Simulation summary

CsLiZrF6 in P6_322
functional: r2SCAN
E_f: -3.66 eV per atom

LiCdVO4 in Cmcm
functional: HSE06
calculated energy gap: 4.46 eV